{"compound": "HfSn2S5Se", "system": "ultrathin sheet", "method": "optB88-vdW", "remark": "doubtful", "IP [eV]": 6.81}
{"compound": "Zr2SnPtSe8", "system": "ultrathin sheet, -0.8% uniaxial strain along a shortest lattice vector", "method": "PBE", "IP [eV]": 5.34}
{"compound": "PbO (lead(II) oxide)", "system": "ultrathin sheet", "method": "LDA", "IP [eV]": 5.09}
{"compound": "PbTiBr6", "system": "ultrathin sheet, +0.8% uniaxial strain along a shortest lattice vector", "method": "LDA", "IP [eV]": 6.78}
{"compound": "SnBi2Te4", "system": "ultrathin sheet", "method": "PBEsol", "IP [eV]": 5.09}
{"compound": "Bi2S3 (bismuth sulfide)", "system": "ultrathin sheet, +1.5% uniaxial strain along a shortest lattice vector", "method": "HSE06@PBE", "IP [eV]": 6.90}
{"compound": "Sb2Ge2S5", "system": "ultrathin sheet", "method": "vdW-DF", "IP [eV]": 5.72}
{"compound": "SnSb2Te4", "system": "sheet, -1.2% biaxial strain in its plane", "method": "HSE06", "IP [eV]": 4.93}
{"compound": "TiHf2S4Se2", "system": "ultrathin sheet", "method": "r²SCAN", "IP [eV]": 6.10}
{"compound": "V2O5 (vanadium pentoxide)", "system": "ultrathin sheet, +3% uniaxial strain along a shortest lattice vector, other dimensions held", "method": "HSE06", "IP [eV]": 9.79}
{"compound": "Zr2S2SeTe", "system": "ultrathin sheet, +6% biaxial strain in its plane", "method": "r²SCAN+SOC", "remark": "doubtful", "IP [eV]": 5.77}
{"compound": "MoW3S2Se6", "system": "ultrathin sheet", "method": "PBEsol", "remark": "doubtful", "IP [eV]": 5.47}
{"compound": "Sn3S2Se4", "system": "ultrathin sheet", "method": "PBEsol+SOC", "remark": "doubtful", "IP [eV]": 5.91}
{"compound": "LuTlAsCl", "system": "ultrathin sheet", "method": "PBEsol", "remark": "doubtful", "IP [eV]": 4.95}
{"compound": "ZrSn3S8", "system": "ultrathin sheet, +0.75% uniaxial strain in its plane, at right angles to a shortest lattice vector", "method": "PBE0@PBE", "IP [eV]": 7.60}
{"compound": "MgCl2", "system": "sheet", "method": "r²SCAN+rVV10", "IP [eV]": 8.64}
{"compound": "BiSbSTe2", "system": "ultrathin sheet", "method": "HSE06@PBE", "remark": "doubtful", "IP [eV]": 5.21}
{"compound": "In2Te3 (indium(III) telluride)", "system": "ultrathin sheet", "method": "HSE06", "IP [eV]": 5.22}
{"compound": "GeSb2Se4", "system": "ultrathin sheet", "method": "PBE", "remark": "doubtful", "IP [eV]": 4.85}
{"compound": "TiSSe", "system": "sheet, on the lattice of ZrSSe", "method": "LDA", "IP [eV]": 6.16}
{"compound": "Bi2Te3 (bismuth telluride)", "system": "ultrathin sheet, -1% biaxial strain in its plane", "method": "HSE03", "remark": "doubtful: the k-points may have missed a band edge, or a crossing of bands", "IP [eV]": 5.63}
{"compound": "SnPt3Se8", "system": "ultrathin sheet", "method": "PBEsol", "IP [eV]": 5.54}
{"compound": "ordered ZrS1.25Se0.75", "system": "ultrathin sheet, +3.2% biaxial strain in its plane", "method": "LDA", "IP [eV]": 6.34}
{"compound": "MoSe2", "system": "sheet, +2.4% uniaxial strain in its plane, at right angles to a shortest lattice vector", "method": "TPSS", "IP [eV]": 5.42}
{"compound": "CdF2 (cadmium fluoride)", "system": "ultrathin sheet, +1.6% uniaxial strain along a shortest lattice vector", "method": "RPBE", "IP [eV]": 8.55}
{"compound": "AlIn4GaSe6", "system": "ultrathin sheet", "method": "PBEsol", "remark": "doubtful", "IP [eV]": 5.86}
{"compound": "ordered ZrS1.5Se0.5", "system": "ultrathin sheet", "method": "r²SCAN", "IP [eV]": 6.47}
{"compound": "ordered Cd0.5Zn0.5Br2", "system": "ultrathin sheet", "method": "PBE+D3", "IP [eV]": 7.15}
{"compound": "SnS2 (tin disulfide)", "system": "ultrathin sheet, +1.6% uniaxial strain along a shortest lattice vector, other dimensions held", "method": "PBE", "IP [eV]": 6.86}
{"compound": "BO2N", "system": "ultrathin sheet, -1% uniaxial strain in its plane, at right angles to a shortest lattice vector", "method": "PBEsol", "remark": "doubtful", "IP [eV]": 7.52}
{"compound": "Sb2S3 (antimony trisulfide)", "system": "ultrathin sheet", "method": "LDA", "IP [eV]": 5.50}
{"compound": "TiSnS4", "system": "ultrathin sheet, on the lattice of ZrSnS4", "method": "HSE06", "IP [eV]": 7.24}